formula & system & functional & remark & core-level W 4f7/2 binding energy (from the Fermi level, calibrated to one measured line) [eV] & core-level W 4f7/2 binding-energy shift (relative to the substrate's own line) [eV] \\
\hline
adsorbate-free W(110) & surface W atom (bonded to 10 W, and to N of the adsorbate; 0.1 Å above the adsorbate-free surface's top heavy atom; one of 2 alike) beside the adsorbed product of the step SiMe3(NMe2) → SiMe3* + NMe2*, 0.88 nm⁻² coverage & RPBE ΔSCF on r²SCAN+rVV10 geometries & its lab check passed, but had no case like this; the product may have lower forms & 31.21 & -0.18 \\